Calculated properties

[rVV10] monoclinic C2H6Hg2O6S2 (C2/c), external pressure of 4.5 GPa (remark: without LO-TO splitting): highest-frequency Γ mode without LO–TO splitting = 3118 cm⁻¹
[SevenNet-l3i5 (machine-learned potential)] tetragonal Ta2CrPd9 (P4/mmm) (remark: without LO-TO splitting): highest-frequency Γ mode without LO–TO splitting = 204 cm⁻¹
[DFT-PBEsol] tetragonal ZnTiN2 (zinc titanium nitride) (I4_1/amd) (remark: without LO-TO splitting): highest-frequency Γ mode without LO–TO splitting = 528 cm⁻¹
[MACE-MPA-0 (machine-learned potential)] tetragonal CuGe4Se3Te2 (I4mm) (remark: without LO-TO splitting): highest-frequency Γ mode without LO–TO splitting = 200 cm⁻¹
[PET-OMat-S (machine-learned potential)] cubic FeMo (Pm-3m) (remark: without LO-TO splitting): highest-frequency Γ mode without LO–TO splitting = 156 cm⁻¹
[DFT-r2SCAN] monoclinic HfZr2N3 (P2_1/m) (remark: without LO-TO splitting): highest-frequency Γ mode without LO–TO splitting = 519 cm⁻¹
[PET-OMat-S (machine-learned potential)] monoclinic HfTaNb2O8 (C2/m) (remark: without LO-TO splitting): highest-frequency Γ mode without LO–TO splitting = 686 cm⁻¹
[DFT-PBEsol] orthorhombic Mo3NP (Cmcm) (remark: without LO-TO splitting): highest-frequency Γ mode without LO–TO splitting = 658 cm⁻¹
[DFT-PBEsol] cubic TaIrCu4 (F-43m) (remark: without LO-TO splitting): highest-frequency Γ mode without LO–TO splitting = 404 cm⁻¹
[PET-OMat-S (machine-learned potential)] rhombohedral Nb3W2Mo2 (R-3m) (remark: without LO-TO splitting): highest-frequency Γ mode without LO–TO splitting = 246 cm⁻¹
[PET-MAD-S 1.6 (machine-learned potential)] cubic ordered RbMg0.5Hg0.5F3 (Fm-3m) (remark: without LO-TO splitting): highest-frequency Γ mode without LO–TO splitting = 495 cm⁻¹
[r2SCAN+D3(BJ)] monoclinic C14H20CuF12N2O2 (P2/c), external pressure of 1.5 GPa (remark: without LO-TO splitting): highest-frequency Γ mode without LO–TO splitting = 3478 cm⁻¹